Calculated properties

Task: estimate the PET-MAD-S 1.6 (machine-learned potential) result for potassium metathiosilicate (space group C2/m, #12).
Answer: ΔH$_{f}$ -1.34 eV atom⁻¹

Task: estimate the GGA-PBEsol result for CdAgCuGeSe$_{2}$Te$_{2}$ (space group P1, #1).
Answer: ΔH$_{f}$ -0.20 eV atom⁻¹